Crystal, Symmetry, Functional, Average nearest-neighbor distance around Sr (CN = 5) [Å]
SrCaZnN2, Cmcm, PBEsol, 2.610